First-principles data

* baddeleyite-type hafnium dioxide, Ni_{i} defect, net spin 1 μB at charge +3 and 0 μB at charge +2: DD-r2SCAN (remark: the host also self-traps holes; such barriers missed their lab check, and real ones can be far lower) classical barrier for hole capture at charge state +2 (configuration-coordinate diagram) 0.02 eV, ΔEb for h⁺ capture (Marcus), initial charge state +2 0.01 eV